{"formula": "ScAl3O6", "sg": "Cm", "case": "neutral O vacancy (next to 2 Al and 1 Sc), 30-atom cell, from the pure elements", "xc": "DFT-PBEsol", "remark": "doubtful: it includes the strain energy of another functional's geometry", "formation energy [eV]": 6.34}
{"formula": "Pd2PtFe3", "sg": "No. 123", "case": "(110) facet, 3.8 Å thick film", "xc": "DFT-PBEsol", "theoretical bandgap [eV]": 0.00}
{"formula": "H2CdGeO4", "sg": "Pm", "case": "neutral Cd vacancy, 32-atom cell", "xc": "DFT-r2SCAN", "theoretical largest energy gap near the Fermi level [eV]": 2.650, "theoretical gap between the highest occupied and lowest unoccupied levels [eV]": 0.000}
{"formula": "WTaTiN3", "sg": "No. 156", "case": "neutral N vacancy (next to 3 Ta and 3 W), supercell of 24 atoms", "xc": "DFT-PBEsol", "density of states N(E) averaged over approximately EF ± 0.4 eV [states/eV per atom]": 0.473}
{"formula": "cesium chloride", "case": "thin (110)-oriented layer, thickness ≈ 8 Å, Tl substituted for the outermost Cs", "xc": "PBE0@PBE", "IP [eV]": 7.28}
{"formula": "CsCl-type RbI", "sg": "Pm-3m", "case": "Te substituting for I, 1 in 16", "xc": "DFT-PBE", "unit-cell parameter a [Å]": 4.485, "doped-site bond distance d_avg, averaged over the 8 nearest neighbours [Å]": 3.883, "atomic volume change ΔΩ/Ω0 [%]": -0.016}
{"formula": "barium zinc fluoride", "sg": "No. 36", "case": "(010) facet, 7.3 Å thick film", "xc": "r²SCAN+D3(BJ)-ATM", "γ_surf [J m-2]": 0.41}
{"formula": "SnO", "case": "sheet", "xc": "DFT-PBEsol", "unit-cell parameter a [Å]": 3.780, "out-of-plane distance between the outermost atoms [Å]": 2.351}
{"formula": "In8Te4SeS3", "case": "sheet", "xc": "PBE+D3(BJ)", "remark": "doubtful", "IP [eV]": 4.91}
{"formula": "SiO2", "sg": "Ima2", "xc": "HSE06@PBE", "theoretical largest energy gap near the Fermi level [eV]": 7.456, "theoretical gap between the highest occupied and lowest unoccupied levels [eV]": 7.456, "observed": "SiO2 (quartz, P3121): band gap 9.0 eV (approximate)"}
{"formula": "Co2PtSi6", "sg": "No. 71", "case": "(001) facet, 17.3 Å thick film", "xc": "PET-OMat-S (machine-learned potential)", "γ_surf [J m-2]": 1.63}
{"formula": "MoNiP2", "sg": "No. 194", "case": "neutral Ni interstitial, supercell of 32 atoms", "xc": "DFT-PBE", "density of states N(E) averaged over approximately EF ± 0.4 eV [states/eV per atom]": 0.335}
{"formula": "tetragonal strontium stannate", "xc": "DFT-PBE", "remark": "doubtful: it includes the strain energy of another functional's geometry", "formation energy per atom [eV/atom]": -2.09}
{"formula": "ordered In0.8Al0.2As", "sg": "No. 8", "case": "neutral In vacancy (site 2 of 4), 30-atom supercell, referenced to the pure elements", "xc": "PBE+D3", "remark": "doubtful: it includes the strain energy of another functional's geometry", "formation energy [eV]": 2.86}
{"formula": "TaWS4", "sg": "P-6m2", "case": "P substituting for S (next to 3 Ta), under +1% of biaxial strain in the (0001) plane, 25% P", "xc": "PBE+D3(BJ)", "unit-cell parameter a [Å]": 3.260, "lattice parameter c [Å]": 11.97, "doped-site bond distance d_avg, averaged over the 3 nearest neighbours [Å]": 2.458, "atomic volume change ΔΩ/Ω0 [%]": -0.257}
{"formula": "NbTaO5", "sg": "No. 11", "case": "(010) facet, 3.8 Å thick film", "xc": "DFT-PBE", "CBM depth below vacuum [eV]": 3.98}
{"formula": "rutile VO2", "sg": "P42/mnm", "xc": "DFT-PBE", "density of states N(E) averaged over approximately EF ± 0.2 eV [states/eV per atom]": 0.513, "spin polarization around the Fermi energy [%]": 96.63, "largest atomic spin magnetic moment [Bohr magnetons]": 1.051}
{"formula": "AlZr2C MAX phase", "xc": "DFT-PBEsol", "density of states N(E) averaged over approximately EF ± 0.4 eV [states/eV per atom]": 0.427}
{"formula": "Pt4Ru", "sg": "No. 71", "xc": "PET-OMat-S (machine-learned potential)", "VRH shear modulus G [GPa]": 90.25, "E_Hill [GPa]": 241.6}
{"formula": "MoZrS4", "sg": "No. 187", "case": "ε_biaxial = -1.6%, strain plane (0001)", "xc": "PBE+D3(BJ)", "unit-cell parameter a [Å]": 3.284, "lattice parameter c [Å]": 12.09}
{"formula": "gallium antimonide", "case": "neutral Li at an interstitial site, in the gallium-rich limit, using a cell of 32 atoms", "xc": "DFT-PBE", "remark": "doubtful", "formation energy [eV]": -0.45}
{"formula": "Si3CGe2", "sg": "Cm", "xc": "rev-vdW-DF2", "density of states N(E) averaged over approximately EF ± 0.4 eV [states/eV per atom]": 0.080}
{"formula": "ordered Mg0.5Zn0.5Se", "sg": "No. 156", "xc": "DFT-PBE", "hole effective mass (harmonic mean over directions) [mₑ]": 0.352}
{"formula": "WMoC", "sg": "P21212", "case": "neutral C vacancy (next to 4 Mo and 2 W), 24-atom cell, from the pure elements", "xc": "DFT-PBE", "remark": "doubtful: it includes the strain energy of another functional's geometry", "formation energy [eV]": 0.84}